Calculations on the loss of H⁺ from [In(OH)(H2O)5]²⁺ to form [In(OH)2(H2O)4]⁺ in aqueous solution with PBE0-D3(BJ)/SMD//B3LYP-D4 with no outer waters and a literature proton hydration energy (remark: the same calculation in ωB97M-V/SMD missed its lab check; the method's mean absolute error on like measurements is 4.1 log units) yield a pK_a at 25 °C of 3.1.
With ωB97M-V/C-PCM//B3LYP-D4 with no outer waters and a literature proton hydration energy, we obtain for the solution-phase equilibrium [Ir(OH)4(H2O)2]⁻ ⇄ [Ir(OH)5(H2O)]²⁻ + H⁺ (solvent: water) (remark: the same calculation in ωB97M-V/SMD missed its lab check) a pK_a at 25 °C of 17.8.
Calculations on the loss of H⁺ from [Ga(OH)(H2O)5]²⁺ to form [Ga(OH)2(H2O)4]⁺ in aqueous solution with PBE0-D3(BJ)/SMD//B3LYP-D4 with no outer waters and a literature proton hydration energy (remark: the same calculation in ωB97M-V/SMD missed its lab check; the method's mean absolute error on like measurements is 4.1 log units) yield a pK_a at 25 °C of 1.1.
Calculations on the loss of H⁺ from [Pd(C3H4N2)(H2O)3]²⁺ to form [Pd(C3H4N2)(OH)(H2O)2]⁺ in aqueous solution (ligand, in any protonation state: imidazole) with r2SCAN-D4/SMD//B3LYP-D4 with no outer waters and a literature proton hydration energy (remark: the same calculation in ωB97M-V/SMD missed its lab check; the method's mean absolute error on like measurements is 4.0 log units) yield a pK_a at 25 °C of -1.3.
With ωB97M-V/SMD//B3LYP-D4 with no outer waters and a literature proton hydration energy, we obtain for the acid dissociation [Sn(OH)2(H2O)] ⇌ [Sn(OH)3]⁻ + H⁺ in water (remark: this method missed its lab check; the method's mean absolute error on like measurements is 4.1 log units) a pK_a at 25 °C of 6.8 and a standard molar Gibbs energy of reaction at 25 °C of 38.6 kJ mol⁻¹.
Calculations on the ionization equilibrium [Cu(C3H3O4)(H2O)4]⁺ ⇌ H⁺ + [Cu(C3H2O4)(H2O)3] + H2O in aqueous media (ligand, in any protonation state: malonate) with PBE0-D3(BJ)/SMD//B3LYP-D4 with 12 explicit outer waters (remark: the same calculation in ωB97M-V/SMD missed its lab check; the method's mean absolute error on like measurements is 2.2 log units) yield a pK_a at 25 °C of -2.3.
Calculations on the acid dissociation [Sc(OH)3(H2O)3] ⇌ [Sc(OH)4(H2O)2]⁻ + H⁺ in water with PBE0-D3(BJ)/SMD//B3LYP-D4 with no outer waters and a literature proton hydration energy (remark: the same calculation in ωB97M-V/SMD missed its lab check; the method's mean absolute error on like measurements is 4.1 log units) yield a pK_a at 25 °C of 14.8.
With r2SCAN-D4/SMD//B3LYP-D4 with no outer waters and a literature proton hydration energy, we obtain for the aqueous equilibrium [PO3(OH)]²⁻ ⇌ [PO4]³⁻ + H⁺ (remark: the same calculation in ωB97M-V/SMD missed its lab check; the method's mean absolute error on like measurements is 4.0 log units) a pK_a at 25 °C of 23.1.
Calculations on the acid dissociation [Ni(C6H4O2)(H2O)4] ⇌ [Ni(C6H4O2)(OH)(H2O)3]⁻ + H⁺ in water (ligand, in any protonation state: catecholate) with ωB97M-V/C-PCM//B3LYP-D4 with no outer waters and a literature proton hydration energy (remark: the same calculation in ωB97M-V/SMD missed its lab check; a structure keeps a stray imaginary mode) yield a pK_a at 25 °C of 14.5.
Calculations on the protolytic equilibrium [CuF2(H2O)4] ⇌ H⁺ + [CuF2(OH)(H2O)2]⁻ + H2O in aqueous medium with r2SCAN-D4/SMD//B3LYP-D4 with 12 explicit outer waters (remark: the same calculation in ωB97M-V/SMD missed its lab check; the method's mean absolute error on like measurements is 2.6 log units; a structure keeps a stray imaginary mode) yield a pK_a at 25 °C of 4.8.
Calculations on the loss of H⁺ and 2 H2O from [Ag(C6H5N3)(H2O)3]⁺ in water to give [Ag(C6H4N3)(H2O)] (ligand, in any protonation state: benzotriazole) with r2SCAN-D4/SMD//B3LYP-D4 with no outer waters and a literature proton hydration energy (remark: the same calculation in ωB97M-V/SMD missed its lab check; the method's mean absolute error on like measurements is 4.0 log units; a structure keeps a stray imaginary mode) yield a pK_a at 25 °C of 1.5.
Calculations on the aqueous equilibrium N2H6²⁺ ⇌ N2H5⁺ + H⁺ (ligand, in any protonation state: hydrazine) with ωB97M-V/SMD//B3LYP-D4 with 12 explicit outer waters (remark: the method's mean absolute error on like measurements is 1.1 log units) yield a pK_a at 25 °C of -1.2 and a standard molar Gibbs energy of reaction at 25 °C of -6.6 kJ mol⁻¹.